Calculated properties

At the HSE06+D3 level, rhombohedral BiLaCs2Te4 in R-3m shows a net magnetic moment μ of 0.0 μB/atom.